Computed values

LiMg₇ (P6̄m2, #187), substitutional Zn impurity at the Mg site (site 1 of 4), 1 in 28 by GGA-PBEsol → substitution energy 0.03 eV
PbSiC₂ (P4̄m2, #115), substitutional In impurity at the Si site, 1 in 8 by MACE-MPA-0 (machine-learned potential) → substitution energy 2.73 eV